First-principles data

When NbSiAs (space group P4/nmm) is calculated with r2SCAN meta-GGA, the shear modulus is 103 GPa and the Young's modulus is 255 GPa.
We ran r2SCAN meta-GGA on KSnBi (space group #186) and found that its energy of formation is -0.35 eV per atom.